Computed values

PW91 run on Na2NiAs2 in Cmcm (remark: doubtful: it includes the strain energy of another functional's geometry) finished: energy of formation = -0.36 eV/atom
MACE-MPA-0 (machine-learned potential) run on H2HgSnO4 in Pmc21 finished: energy of formation = -1.20 eV/atom